Calculated properties

Formula; Case; Theory; E_vac − E_CBM [eV]
magnesium telluride; film, in (10-10) orientation,, about 7 Å thick, with Se for the outermost Te; PBE+D3(BJ); 4.20